First-principles data

## single adsorbed manganese atom on (111)-oriented copper strained 1.5% in biaxial tension
transition-state theory on RPBE with r2SCAN+rVV10's prefactor results
remark: not checked against measurements; only a scale, as the barrier is under 3 kT
k_hop per path along the easiest direction (T = 25 °C): 5.2e+11 s⁻¹
k_hop per path along the easiest direction (T = 100 °C): 6.5e+11 s⁻¹
k_hop per path along the easiest direction (T = 250 °C): 8.4e+11 s⁻¹
k_hop per path along the easiest direction (T = 400 °C): 9.7e+11 s⁻¹